Crystal & Symmetry & Theory & V/N [Å^3/atom] \\
\hline
RhRu & Pmma & GGA-PBEsol & 13 \\